Computed values

## Mn3Ga2Al2, (100) film, about 8 Å thick (on the ordered crystal's own axes)
r2SCAN results
density of states within about 0.2 eV of the Fermi level: 0.549 states/eV per atom
spin polarisation near the Fermi level: -32.78 %
largest spin moment on one atom: 3.647 μB

## (10-11) Sn3Ag2Au3 surface [P63/mcm, #193], 11.2 Å thick
HSE06 results
density of states within about 0.2 eV of the Fermi level: 0.272 states/eV per atom

## (110) Heusler GaNi2Ti surface, 8.2 Å thick
r2SCAN results
density of states within about 0.2 eV of the Fermi level: 0.654 states/eV per atom

## (11-20) BiSnAu surface [P3m1, #156], 4.2 Å thick
HSE06 results
density of states within about 0.2 eV of the Fermi level: 0.528 states/eV per atom

## (001) PtNi surface [I41/amd, #141], 7.6 Å thick
PBEsol results
density of states within about 0.2 eV of the Fermi level: 1.700 states/eV per atom
spin polarisation near the Fermi level: -42.22 %
largest spin moment on one atom: 0.772 μB
magnetocrystalline anisotropy (positive for an easy axis): -1.618 meV/atom
magnetocrystalline anisotropy per area of the film (positive for an easy axis): -15.25 mJ/m²
orbital moment of the most magnetic element: 0.023 μB

## (100) Y3Ge2 surface [P4/mbm, #127], 11.3 Å thick
PBEsol results
density of states within about 0.2 eV of the Fermi level: 1.008 states/eV per atom

## ZnAu2MgBa [I-4m2, #119]
HISS results
density of states within about 0.2 eV of the Fermi level: 0.350 states/eV per atom

## (100) NiCuO2 surface [C2/m, #12], 12.1 Å thick
TASK results
density of states within about 0.2 eV of the Fermi level: 0.257 states/eV per atom
spin polarisation near the Fermi level: -23.95 %
largest spin moment on one atom: 1.672 μB

## Ni2CuIn2 [P-3m1]
N12 results
density of states within about 0.2 eV of the Fermi level: 0.545 states/eV per atom

## Ti6RhNi5 [C2/m], (100) surface, 6.4 Å film
PBEsol results
density of states within about 0.2 eV of the Fermi level: 1.260 states/eV per atom

## Mo2Ti3, (0001) slab, parent-cubic {111} orientation, thickness of about 9 Å, with replacement of the outermost titanium by vanadium
PBEsol results
density of states within about 0.2 eV of the Fermi level: 1.171 states/eV per atom
spin polarisation near the Fermi level: -1.42 %
largest spin moment on one atom: 0.915 μB

## ZnAg2Ca3 [P4/mmm, #123]
PBEsol results
density of states within about 0.2 eV of the Fermi level: 0.760 states/eV per atom

## (10-10) D019 GaFe3 surface, 13.2 Å thick
PBEsol results
density of states within about 0.2 eV of the Fermi level: 0.950 states/eV per atom
spin polarisation near the Fermi level: -5.49 %
largest spin moment on one atom: 2.375 μB

## (110) GaNiPdSc surface [F-43m, #216], 6.5 Å thick
PBEsol results
density of states within about 0.2 eV of the Fermi level: 0.650 states/eV per atom

## (110) Al3Ni2Ta surface [P4/mmm, #123], 6.1 Å thick
vdW-DF3-opt2 results
density of states within about 0.2 eV of the Fermi level: 0.663 states/eV per atom

## (110) FeTa surface [Pm-3m, #221], 4.3 Å thick
PBEsol results
density of states within about 0.2 eV of the Fermi level: 0.884 states/eV per atom
largest spin moment on one atom: 0.000 μB